First-principles data

A Ga atom (bonded to 5 O; 3.94 Å from the defect) at an O vacancy (charge 0; the missing O was bonded to 1 In, 1 Ga and 2 Zn; nearest metals Ga at 1.6 Å, Zn at 1.9 Å, Zn at 2.5 Å, In at 2.5 Å and Ga at 3.5 Å) in amorphous InGaZnO4 quenched at 3 K/ps was studied in HSE06 on r2SCAN geometries (remark: such values missed their lab check; a learned potential made the glass), where its quadrupole coupling C_Q of ⁷¹Ga equals 19.3 MHz.
Within LAK on r2SCAN geometries, a Ga atom (bonded to 4 O; to 5 O without the defect; 3.68 Å from the defect) at interstitial H (charge -1; as a hydroxyl; nearest metals Ga at 2.0 Å, Ga at 2.5 Å, Ga at 2.5 Å, Ga at 3.1 Å and Ga at 3.7 Å) in amorphous Ga2O3 (remark: such values missed their lab check; a learned potential made the glass; metals trap two of the electrons, and in HSE06 such forms are almost never as stable as charge +1) is found to have a quadrupole coupling C_Q of ⁷¹Ga of 19.1 MHz.
Within DFT (r2SCAN), a Ga atom (bonded to 4 O; to 5 O without the defect; 2.41 Å from the defect) at an O vacancy holding one H (charge +1; as H on metal; the missing O was bonded to 2 Ga and 2 Zn; nearest metals Ga at 1.9 Å, Zn at 2.0 Å, Zn at 2.3 Å, Ga at 2.4 Å and Ga at 3.2 Å) in amorphous Ga-Zn-O with Ga:Zn = 5:1 (remark: such values missed their lab check; a learned potential made the glass) is found to have a quadrupole coupling C_Q of ⁷¹Ga of 27.0 MHz and a field-gradient asymmetry η of 0.39.
A Ga atom (with a share of the trapped electrons; neighbours O at 2.02, 2.06 and 2.12 Å; nearest metal Ga at 2.85 Å; 3.99 Å from the defect) at interstitial H (charge -1; as a hydroxyl; nearest metals Zn at 2.4 Å, Ga at 2.5 Å, Zn at 2.6 Å, Ga at 2.7 Å and Zn at 2.7 Å) in amorphous In-Ga-Zn-O (In:Ga:Zn = 1:2:1) was studied in DFT (r2SCAN) (remark: such values missed their lab check; a learned potential made the glass; it may ionize in a larger cell; metals trap two of the electrons, and in HSE06 such forms are almost never as stable as charge +1), where its quadrupole coupling C_Q of ⁷¹Ga equals -20.4 MHz and its field-gradient asymmetry η equals 0.70.
A Ga atom (bonded to 4 O; 3.65 Å from the defect) at an O vacancy holding one H (charge +1; as H on metal; the missing O was bonded to 1 In, 1 Ga and 2 Zn; nearest metals Ga at 1.8 Å, Zn at 1.9 Å, In at 2.4 Å, Zn at 2.6 Å and Ga at 3.6 Å) in amorphous In-Ga-Zn-O (In:Ga:Zn = 1:3:2) was studied in HSE06 on r2SCAN geometries (remark: such values missed their lab check; a learned potential made the glass; the sign means little, as η is near 1), where its quadrupole coupling C_Q of ⁷¹Ga equals -16.4 MHz.
A Ga atom (bonded to 4 O at 1.82 to 1.90 Å) in amorphous In-Ga-Zn-O (In:Ga:Zn = 2:1:1) (non-defective cell, melt-quench realization 4) was studied in LAK on r2SCAN geometries (remark: such values missed their lab check; a learned potential made the glass), where its quadrupole coupling C_Q of ⁷¹Ga equals 21.0 MHz.
A Ga atom (bonded to 4 O at 1.80 to 1.88 Å) in amorphous In-Ga-O with In:Ga = 1:1 (non-defective cell, melt-quench realization 4) was studied in r2SCAN with semicore states (remark: such values missed their lab check; a learned potential made the glass), where its quadrupole coupling C_Q of ⁷¹Ga equals 8.7 MHz.
Within LAK on r2SCAN geometries, a Ga atom (bonded to 5 O at 1.86 to 1.98 Å) in amorphous In-Ga-Zn oxide (In:Ga:Zn = 1:4:1) (defect-free, quenched sample 1) (remark: such values missed their lab check; a learned potential made the glass) is found to have a quadrupole coupling C_Q of ⁷¹Ga of -19.3 MHz.
A Ga atom (bonded to 4 O; 3.00 Å from the defect) at interstitial H (charge -1; as a hydroxyl; nearest metals Zn at 2.4 Å, Ga at 2.6 Å, Ga at 2.7 Å, Zn at 3.0 Å and Ga at 3.0 Å) in amorphous In-Ga-Zn-O (In:Ga:Zn = 1:1:2) was studied in DFT (r2SCAN) (remark: such values missed their lab check; a learned potential made the glass; metals trap two of the electrons, and in HSE06 such forms are almost never as stable as charge +1), where its quadrupole coupling C_Q of ⁷¹Ga equals -28.5 MHz and its field-gradient asymmetry η equals 0.76.
Within DFT (r2SCAN), a Ga atom (bonded to 5 O; 3.27 Å from the defect) at interstitial H (charge -1; as a hydroxyl; nearest metals In at 2.4 Å, In at 2.5 Å, In at 2.6 Å, Ga at 2.8 Å and In at 3.1 Å) in amorphous In-Ga oxide (In:Ga = 2:1) (remark: such values missed their lab check; a learned potential made the glass; the structure isn't a minimum in HSE06; it may ionize in a larger cell; metals trap two of the electrons, and in HSE06 such forms are almost never as stable as charge +1) is found to have a quadrupole coupling C_Q of ⁷¹Ga of 25.8 MHz and a field-gradient asymmetry η of 0.10.